DFT results

[GFN1-xTB (tight binding)] SnSi3 (P3m1), at 2 GPa (remark: without LO-TO splitting): highest Γ-point phonon frequency = 467 1/cm
[DFT (PBE)] InBSb2 (P3m1), at 4.5 GPa: D(E) averaged from about 0.2 eV below to about 0.2 eV above EF = 0.290 states/eV per atom, Fermi-surface average of vF = 5.431 10⁵ m/s